Task: estimate the DFT (PBEsol) result for the hafnium vanadium nitride HfV₂N₂ (Immm, no. 71) (using the HfTi₂N₂ cell parameters).
Answer: elastic Debye temperature 482.8 K